Calculated properties

[transition-state theory on ωB97M-V//r²SCAN+rVV10] amorphous Si3N4 with 4.3 NH2 and 4.3 NH per nm², reaction [C2F3O2]* + Ru(tmm)(CO)3 → [C2F3O2]Ru(tmm)(CO)2* + CO (Ru(tmm)(CO)3 = tricarbonyl(trimethylenemethane)ruthenium) at a full inhibitor layer of CF3COOH (bound by CF3COOH + NH2* → C2O2F3* + NH3; 3.4 per nm²), 1.16 nm² cell, gas at 10 Pa (remark: not checked against measurements; an unconfirmed saddle; its edge-sharing tetrahedra may be unusually reactive; one patch of a glass that a learned potential made; the slab has a lower form; with estimated vibrations): log10 of the site-normalised net rate (s⁻¹) at 150 °C, parallel reactions not considered = -13.1, log10 of the site-normalised net rate (s⁻¹) at 250 °C, parallel reactions not considered = -10.6, log10 of the site-normalised net rate (s⁻¹) at 350 °C, parallel reactions not considered = -8.9
[transition-state theory on optB88-vdW//r²SCAN+rVV10] methylated amorphous SiO2 as a model for SiOCH, with 2.8 Si–CH3 nm⁻² and 1.4 OH nm⁻², reaction SiMe3(NHSiMe3) → hmds* + H* (by N-H scission, opening one of the surface's Si-O bonds; SiMe3(NHSiMe3) = hexamethyldisilazane), 1.45 nm² surface unit cell, gas-phase pressure of 10 Pa (remark: r2SCAN+rVV10 missed its lab check on sticking probabilities; a higher saddle may lie on the way; one patch of a glass that a learned potential made; the product can fall back, so it assumes a further step that takes 1 s; the saddle may be that of another motion; the slab may have a lower form; with estimated vibrations): log10 of the site-normalised net rate (s⁻¹) at 150 °C, parallel reactions not considered = -26.4, log10 of the site-normalised net rate (s⁻¹) at 250 °C, parallel reactions not considered = -24.4, log10 of the site-normalised net rate (s⁻¹) at 350 °C, parallel reactions not considered = -23.1, log10 of the site-normalised net rate (s⁻¹) at 450 °C, parallel reactions not considered = -22.1